DFT results

1. C2CuK2O6 [Fdd2, orthorhombic]: DFT-r2SCAN vibrational free energy (50 K) 91 meV/atom, vibrational free energy (100 K) 89 meV/atom, vibrational free energy (200 K) 77 meV/atom, vibrational free energy (298 K) 58 meV/atom, vibrational free energy (600 K) -33 meV/atom, vibrational free energy (1000 K) -203 meV/atom
2. tin(II) tetrafluoroborate (Sn(BF4)2) [C2/m, monoclinic]: r2SCAN+rVV10 volume 11.6 Å³ per atom
3. zinc tetraphosphide (ZnP4) [P41212, tetragonal]: DFT-r2SCAN bulk modulus 71 GPa
4. Ag2CaF8Ru [P2/m, monoclinic]: DFT-r2SCAN (remark: has imaginary modes; without LO-TO splitting) top optical phonon 581 cm⁻¹
5. AgScTe2 [R3m]: r2SCAN+rVV10 and r2SCAN strongest infrared line 168 cm-1, strongest infrared line's intensity 1130 km/mol, total infrared intensity 1353 km/mol, highest polar longitudinal frequency 259 cm-1
6. Al4O9Sr3 [P-1, triclinic]: DFT-r2SCAN band gap at 300 K in r2SCAN 3.61 eV
7. Ba2K3S6U [C2/m, monoclinic], at a temperature of 300 K: r2SCAN+rVV10 lattice thermal conductivity 1.7 W/(m K), isotopically pure lattice thermal conductivity 1.7 W/(m K), lattice thermal conductivity in 100 nm grains 1.2 W/(m K), lattice thermal diffusivity 1.3 mm²/s, isochoric heat capacity 1.31 MJ/(m³ K), heat capacity weighted anharmonic linewidth percent of frequency 3.0
8. BaCuP [P63/mmc, hexagonal]: r2SCAN+SOC (remark: The undoped crystal's own electrons and holes change the coefficient by 10 μV/K or more up to 10²⁰ per cm³ at 300 K, up to 10²¹ at 600 K and up to 10²¹ at 900 K, and the second set's often at heavier doping and lower temperature too. Those values, of which some even have their sign reversed, hang on the overlap, and on giving electrons and holes the same relaxation time. r2SCAN can close a real gap. HSE06 gives these bands no gap) undoped conductivity over relaxation time (a, 300 K) 49 ×10¹⁸ per Ω m s, undoped conductivity over relaxation time (a, 600 K) 52 ×10¹⁸ per Ω m s, undoped conductivity over relaxation time (a, 900 K) 57 ×10¹⁸ per Ω m s, undoped conductivity over relaxation time (c, 300 K) 19 ×10¹⁸ per Ω m s, undoped conductivity over relaxation time (c, 600 K) 19 ×10¹⁸ per Ω m s, undoped conductivity over relaxation time (c, 900 K) 20 ×10¹⁸ per Ω m s